Computed values

Q: What does DFT-r2SCAN give for Sc₅Eu₂O₉ (C2/m)?
A: The density ρ is 5.68 g/cm³, the formation energy ΔE_cp relative to the most competing phases is 23 meV atom⁻¹, the cohesive energy is 6.71 eV per atom and the density of states at the Fermi level is 0.10 per eV per atom.